Calculated properties

| Compound | Space group | Method | Result |
|---|---|---|---|
| K$_3$ScBr$_6$ | P2$_1$/c | r2SCAN+rVV10 | field gradient Vzz (Sc) 0.50 ×10²¹ V/m²; field gradient's asymmetry (Sc) 0.22; quadrupole coupling size (Sc) 2.68 MHz; highest NQR line (Sc) 0.572 MHz |
| Ir(SO$_4$)$_2$ | C2/m | r2SCAN+rVV10 | field gradient Vzz (S) -6.46 ×10²¹ V/m²; field gradient's asymmetry (S) 0.01; quadrupole coupling size (S) 10.8 MHz; highest NQR line (S) 5.42 MHz |